crystal  space group  case  theory  remark  γ_surf [J m-2]  observed
YbPb(110)  P4/mmm  10.0 Å film  r2SCAN  -  0.63  -
Cs2GeBr6(110)  Fm-3m  11.3 Å film  PBEsol+D3  doubtful: it includes the strain energy of another functional's geometry  0.23  -
Zr2NiP2(10-10)  P6_3/mmc  6.5 Å film  SevenNet-0 (machine-learned potential)  -  1.73  -
MgPb3S2Se2(10-10)  R-3m  5.9 Å film  MS1  doubtful: it includes the strain energy of another functional's geometry  0.38  -
Mn2HfWO8(010)  Cmmm  10.5 Å film  HSE06  not the ground state  0.24  -
TiSiSb  P4/nmm  (100) surface, 10.8 Å film  HSE06  doubtful: it includes the strain energy of another functional's geometry  1.52  -
Tl2CdGeSe4  I-42m  (001) surface, 16.7 Å film  PBEsol  -  0.74  -
Cu  R-3m  (0001) surface, 12.4 Å film  rev-vdW-DF2  -  1.59  Cu (Fm-3m): mean surface energy 1.78 J/m²
CrZrTaC3(010)  Imm2  6.7 Å film  r2SCAN  -  1.64  -
rutile VO2(101)  -  11.9 Å film  HSE03  doubtful: it includes the strain energy of another functional's geometry  0.86  -
SrRh2Bi2  P21/m  (010) surface, 7.1 Å film  PET-OMAD-S (machine-learned potential)  -  0.69  -
BaMg2Si2(100)  I4/mmm  13.8 Å film  vdW-DF-cx  doubtful: it includes the strain energy of another functional's geometry  1.13  -